Computed values

Hf3ZrO8 (Pmm2) | MACE-MPA-0 (machine-learned potential) | volume: 11 Å³/atom
NbMo₃C₂N₂ (No. 6) | PET-MAD-S 1.6 (machine-learned potential) | formation energy: -0.4 eV/atom
wurtzite CdS (P63mc) | DFT-PBEsol | lowest optical phonon at the zone centre (negative if imaginary): 43.17 cm⁻¹
CdCuO₂ (No. 115) | DFT-PBEsol | formation energy: -0.8 eV/atom
Hf₂N₂S (No. 194), (0001) plane strained biaxially by -1.5% | DFT-PBEsol | strain normal to the (0001) plane: 1.164 %
AuBiH₄ (No. 65), pressure: 3 GPa | r²SCAN+D4 | computed band gap: 0.0 eV
ReNi₄ (No. 87) | DFT-PBEsol (remark: doubtful) | density of states within about 0.2 eV of the Fermi level: 0.596 states/eV per atom
InLiS (No. 123) | AM05 | density of states within about 0.2 eV of the Fermi level: 0.329 states/eV per atom